Simulation summary

amorphous In-Ga-Zn oxide (In:Ga:Zn = 1:1:4), In atom (bonded to 5 O; to 6 O without the defect; 3.01 Å from the defect) at an O vacancy holding one H (charge +1; as H on metal; the missing O was bonded to 2 In and 2 Zn; nearest metals In at 1.9 Å, Zn at 2.0 Å, Zn at 2.2 Å, In at 3.0 Å and Ga at 3.0 Å) by r²SCAN (remark: such values missed their lab check, which had only other elements; a learned potential made the glass) → ¹¹⁵In nuclear quadrupole coupling constant (C_Q) 214 MHz, electric field gradient asymmetry parameter 0.62
CoCp(CO)2 adsorbed on bare β-Ga2O3(010), adsorbed as the whole molecule, 0.73 per square nanometre by r2SCAN+rVV10 (remark: the surface is metastable, as it has a lower form; a bond of the surface opens) → min. d(Co–Ga), adsorbate Co to surface Ga 2.40 Å, min. d(O–Ga), adsorbate O to surface Ga 1.90 Å, min. d(C–O), adsorbate C to surface O 1.29 Å, largest Co-C bond length change, adsorbed minus free molecule 0.197 Å, largest C-O bond length change, adsorbed minus free molecule 0.132 Å, largest change in d(C–C) from the free to the adsorbed molecule 0.020 Å
β-Si3N4(0001) covered with NH2 (6.0 nm⁻²) and NH (6.0 nm⁻²), band of the antisymmetric N-B stretch of BH2 bonded to B and N (2 modes per cell) at the reacting site after the step N-H* + B2H6 → N-B2H5* + H2, 1.5 nm² supercell by PBEsol (remark: the product may have lower forms) → avg. bond length (stretching bonds) 1.544 Å
amorphous indium gallium oxide with an atomic In:Ga ratio of 1:5, Ga atom (bonded to 5 O; 3.99 Å from the defect) at interstitial H (charge +1; as a hydroxyl; nearest metals Ga at 2.3 Å, In at 2.4 Å, Ga at 2.5 Å, In at 2.7 Å and Ga at 2.8 Å) by HSE06 on r2SCAN geometries (remark: such values missed their lab check; a learned potential made the glass) → gallium-71 quadrupolar coupling C_Q 29.7 MHz
densified amorphous SiO2 network, reaction Si-O + NH3 → Si-NH2 + H-O of one molecule with one Si-O bond, transition state of the reaction at one 1.65 Å bond chosen for a low-energy saddle point, where the Si under attack has 4 O neighbours and the leaving O has 2 Si, its other bond lying at 123° to this one by r2SCAN+rVV10 (remark: the glass is a bond-switching model) → net atomic charge on the attacked Si (Bader) 3.23 e, q_Bader(leaving O) -1.54 e, Bader charge on the N atom of the molecule -1.55 e, AIM charge on the hydrogen atom being transferred 0.61 e
aqueous cleavage of the Ge-O bond of Ge(GeH3)(OH)2-OGeH3 (a cluster model of germanium's native oxide) by H2O2 (keeping its O-O bond), 3 additional explicit water molecules, 1 M etchant, associative mechanism by r2SCAN-D4/SMD//B3LYP-D4 (remark: this method missed its lab check) → free energy of activation ΔG_act (25 °C, max. rise from reactants or any prior minimum) 59.9 kJ/mol, decadic logarithm of the Eyring–Polanyi rate per bond in s⁻¹ at 25 °C with etchant at 1 mol dm⁻³ 2.3
a free-standing (111) film of 6 cation layers cut from polar orthorhombic (Pca21) ZrO2, polar axis c, with 1 × (OH⁻ added on the positive face and H⁺ added on the negative face) per 46 Å² cell by one-shot HSE06 on r2SCAN+rVV10 orbitals and geometries (remark: this method missed its lab check; sensitive to the arrangement of H; the k-mesh can miss a band edge) → ionisation energy from the bulk band edge (polarisation's positive face) 7.62 eV, E_vac − E_VBM(bulk) at the negative polar surface 7.18 eV
amorphous In-Ga-Zn-O (In:Ga:Zn = 2:3:1), Ga atom (bonded to 5 O; 3.54 Å from the defect) at an O vacancy holding one H (charge +1; as H on metal; the missing O was bonded to 1 In, 2 Ga and 1 Zn; nearest metals Ga at 2.0 Å, Zn at 2.1 Å, In at 2.3 Å, Ga at 2.4 Å and Ga at 3.4 Å) by r²SCAN (remark: not checked against measurements; a learned potential made the glass; includes a lasting rearrangement of the glass; without the cell's charged background, about 0.2 eV higher per unit of positive charge; with the core hole its sign may differ) → Ga 1s binding energy shift without final-state effects, relative to the Ga average in the defect-free film 0.08 eV, initial-state ΔBE(Ga 1s) vs. the same atom without the defect -0.13 eV
polar o-HfO2 with 12.5% of the cations replaced by Al and 3.12% of the O sites left vacant as compensation, coherent with the (001) plane of the polar phase at 0% biaxial strain, in its own most stable orientation, one SQS supercell (Hf28Al4O62) by r2SCAN+rVV10 (remark: not checked against measurements; a more distorted form of the stress-free polar phase is lower) → relative energy with respect to the ferroelectric Pca2_1 film 0.0 meV per formula unit
fluorinated alpha-Al2O3(0001), 10.2 F/nm², ligand transfer F* + SiCl3(CH3) → Cl* + SiFCl2(CH3), which hands Cl to a top Al atom (originally bonded to 2 O and 2 F), surface unit cell of 1.37 nm² by HSE06-D3(BJ)//r2SCAN+rVV10 (remark: r2SCAN+rVV10 missed its lab check on barriers; the barrier may be largely the molecule's release from another site; the starting site has a lower form) → energy barrier from the adsorbed state 0.57 eV, energy of the TS referenced to the separated reactants 0.01 eV, reverse reaction barrier with the products still adsorbed 0.59 eV
BaO in the rock-salt structure with Ca occupying 2 of the 16 Ba sites in the cell, one quasi-random cell, stress-free, space group Fmm2, pseudocubic axes a ≤ b ≤ c by PBEsol (remark: not checked against measurements; functionals disagree on whether it's polar; the cell is polar, so this may be a frozen ferroelectric's response; includes local shifts around the defects) → point-charge polarization with formal ionic charges 10.4 μC/cm2
interstitial H near the orthorhombic HfO2(100)/amorphous Al2O3 interface, 3.5 Å into the amorphous Al2O3 from interface 1, bonded to 1 O at charge +1, bonded to 2 Al at charge -1, Fermi level at the VBM of orthorhombic HfO2, against H2 molecules by r²SCAN (remark: one site in one model; its depth differs with its charge; not checked against measurements) → E_f (q = +1) -2.35 eV
amorphous In-Ga-Zn oxide (In:Ga:Zn = 1:3:6), O atom (bonded to 4 Zn; 3.19 Å from the defect) at an O vacancy holding one H (charge +1; as H on metal; the missing O was bonded to 1 Ga and 3 Zn; nearest metals Zn at 1.7 Å, Zn at 2.1 Å, Ga at 2.7 Å, Zn at 2.7 Å and Ga at 3.5 Å) by r²SCAN (remark: such values missed their lab check; a learned potential made the glass) → ¹⁷O quadrupole coupling C_Q (eQV_zz/h) 1.62 MHz, electric field gradient asymmetry parameter 0.78
bimolecular gas-phase addition step HF + MoO2Br2 → MoO(OH)Br2F by ωB97M-V//ωB97X-D3(BJ) → Eckart tunnelling factor κ at 100 °C for the highest TS 1.7, Eckart tunnelling factor κ at 200 °C for the highest TS 1.4, Eckart tunnelling factor κ at 300 °C for the highest TS 1.3, Eckart tunnelling factor κ at 400 °C for the highest TS 1.2
the reaction CH2CHCHC* → CHCHCHC* + H* on Si-terminated HfSi(210) (axes b < c < a) by RPBE//rev-vdW-DF2 (remark: not checked against measurements) → reaction energy for separately adsorbed reactants and products 0.20 eV
bare Ir(111), band of the rock of CH3 bonded to C (mixed with the twist of CH2 bonded to C and Ir; the higher in wavenumber of 2 such; one mode per cell) at the reacting site before the step Et* + H* → C2H6 (earlier: C2H6 dissociates at a bond to H), 1.0 nm² cell by PBEsol (remark: such values missed their lab check in r2SCAN+rVV10) → ω_harm 1167 cm-1
amorphous ZnSnO3, one Ne atom, at one cell's bottleneck, in a ring of 2 Sn, 4 Zn and 6 O atoms, centred 1.44 Å from the nearest atom of the undisturbed glass, closest contact Ne to O 2.18 Å by rev-vdW-DF2 on r2SCAN+rVV10 geometries (remark: not checked against measurements; a learned potential made the glass; bonds of the glass change; the energy may include a settling of the glass) → migration barrier from the lowest-energy site to the highest saddle point on the most favorable path through the glass 2.32 eV
the aqueous cleavage of the Si-Ge bond of Si(GeH3)(OH)2-GeH3 (a cluster model of SiGe) by F⁻, 1 further explicit water, etchant at 1 mol/L, associative path by PBE0-D3(BJ)/SMD//B3LYP-D4 (remark: this method missed its lab check; the change with temperature is unreliable; with so few waters the barrier may be far off; ωB97M-V's barriers for Ge and SiGe are far above those from measured etch rates) → decadic logarithm of the Eyring–Polanyi rate per bond in s⁻¹ at 80 °C with etchant at 1 mol dm⁻³ 8.4
Ru on W's site in amorphous WN, mean over sites by PBEsol on r2SCAN geometries (remark: not checked against measurements; a learned potential made the glass; sites were chosen for an easy hop of the host's atom) → dopant–vacancy pair binding energy, adjacent W vacancy, positive if attractive -0.23 eV, vacancy-mechanism activation energy referenced to W self-diffusion, ΔEm − Eb with Eb positive for attraction -0.19 eV
P42/nmc-phase Hf0.5Zr0.5O2 whose cation sites are 6.25% Sc and whose anion sites are 3.12% Cl, stress-free, Hf15Zr15Sc2O62Cl2 SQS supercell, one configuration by PBEsol (remark: not checked against measurements; the tetragonal cell is distorted, and is tetragonal only on average) → average high-frequency dielectric constant ε∞ 5.32
bare wurtzite ZnO(10-10), ordered monolayer of the alcohol C18H38O (R-OH → RO* + H*, R = octadecyl, H* on a surface anion), 4.47 molecules per nm², 3 per cell by rev-vdW-DF2 (remark: protons moved, so the layer isn't quite the equation's product) → number of tail bonds in the gauche conformation 0 per cell, ⟨N_bonds⟩ (molecule–surface) 1 per molecule, average distance from the adsorbate's O to the surface Zn atoms it is bonded to 1.97 Å
amorphous In-Zn oxide (In:Zn = 2:1), O atom (bonded to 3 In and 1 Zn at 1.91 to 2.64 Å), defect-free, quenched sample 6 by r²SCAN (remark: such values missed their lab check; a learned potential made the glass) → ¹⁷O quadrupole coupling C_Q (eQV_zz/h) 3.64 MHz, electric field gradient asymmetry parameter 0.50
monolayer of SnS-type PbGeTe2 whose upper sublayer holds Ge and Te and whose lower sublayer holds Pb and Te, relaxed from a polar initial structure by LDA (remark: not checked against measurements) → VBM relative to the vacuum level above -4.798 eV, CBM vs. vacuum (top surface) -3.855 eV
missing Si atom near the SiO2/4H-SiC(1-100) interface, on the 4H-SiC side, 5.5 Å from interface 1, site with 4 C nearest neighbors by HSE06 (remark: one site in one model; a metastable level; the defect moves or rebonds away from this site; this method missed its lab check) → defect level (+1/-1) above EV of 4H-SiC 2.17 eV